Calculated properties

Within DFT-r2SCAN, a Zr atom occupying a Si lattice site next to an As atom occupying a Si lattice site in alpha-quartz SiO2 (q = +1) (remark: such values missed their lab check) is found to have an O 1s initial-state CLS (binding-energy scale, perfect-crystal reference) of one atom at a distance of 0.7 Å from the defect centre of 2.05 eV, an O 1s initial-state CLS (binding-energy scale, perfect-crystal reference) of one atom at a distance of 2.3 Å from the defect centre of 2.38 eV, an O 1s initial-state CLS (binding-energy scale, perfect-crystal reference) of one atom at a distance of 2.6 Å from the defect centre of 0.55 eV, an O 1s initial-state CLS (binding-energy scale, perfect-crystal reference) of one atom at a distance of 2.8 Å from the defect centre of 2.43 eV, an O 1s initial-state CLS (binding-energy scale, perfect-crystal reference) of one atom at a distance of 2.9 Å from the defect centre of 0.50 eV and an initial-state O 1s core-level binding-energy shift relative to the perfect crystal (single atom 3.0 Å from the defect center, lower value of the 2 inequivalent sites at that distance) of 1.16 eV.
A Be atom occupying an Al lattice site in α-Al2O3 (q = -1) was studied in DFT-r2SCAN (remark: such values missed their lab check), where its ΔEB(O 1s) relative to the perfect crystal (initial state, mean of 3 atoms 1.6 Å from the defect centre) equals -0.36 eV, its ΔEB(O 1s) relative to the perfect crystal (initial state, mean of 3 atoms 2.5 Å from the defect centre) equals -1.35 eV, its ΔEB(O 1s) relative to the perfect crystal (initial state, mean of 3 atoms 3.0 Å from the defect centre) equals -0.28 eV and its O 1s initial-state CLS (binding-energy scale, perfect-crystal reference) of one atom at a distance of 4.4 Å from the defect centre equals -0.62 eV.
An O self-interstitial next to a Sn atom occupying a Hf lattice site in monoclinic HfO2 (q = -2) was studied in DFT-r2SCAN (remark: such values missed their lab check), where its initial-state ΔEB(O 1s) w.r.t. perfect crystal (one atom at r = 3.7 Å from defect center, higher-valued of 2 site types at this r) equals -0.33 eV and its O 1s initial-state CLS (binding-energy scale, perfect-crystal reference) of one atom at a distance of 4.2 Å from the defect centre equals -0.68 eV.
Within DFT-r2SCAN, a vacancy on the Zr sublattice next to a F atom occupying an O lattice site in HfZrO4 in Pc (ferroelectric orthorhombic phase with alternating (001) planes of Hf and Zr, q = -3, at the O site neighboring 2 Zr at 2.04–2.16 Å and 1 Hf at 2.13 Å) (remark: such values missed their lab check) is found to have an O 1s initial-state CLS (binding-energy scale, perfect-crystal reference) of one atom at a distance of 3.7 Å from the defect centre of -0.37 eV.
A Ge atom occupying a Zr lattice site next to a C atom occupying an O lattice site in baddeleyite (ZrO2) (q = +2, 3-fold coordinated O site, host O–Zr bond lengths 2.05–2.16 Å) was studied in DFT-r2SCAN (remark: such values missed their lab check), where its O 1s initial-state CLS (binding-energy scale, perfect-crystal reference) of one atom at a distance of 2.1 Å from the defect centre equals 2.57 eV, its O 1s initial-state CLS (binding-energy scale, perfect-crystal reference) of one atom at a distance of 2.2 Å from the defect centre equals 0.65 eV, its initial-state O 1s core-level binding energy shift relative to pristine bulk for an atom 2.3 Å from the defect center (3rd highest value among 3 inequivalent site types at that distance) equals 0.25 eV, its initial-state O 1s core-level shift (ΔBE) from pristine bulk for one atom in the shell 2.3 Å from the defect center, ranked 2nd of the shell's 3 site classes by decreasing value equals 0.64 eV, its initial-state O 1s core-level binding-energy shift relative to the perfect crystal (single atom 2.3 Å from the defect center, highest value among 3 inequivalent sites at that distance) equals 2.16 eV and its O 1s initial-state CLS (binding-energy scale, perfect-crystal reference) of one atom at a distance of 3.1 Å from the defect centre equals -0.04 eV.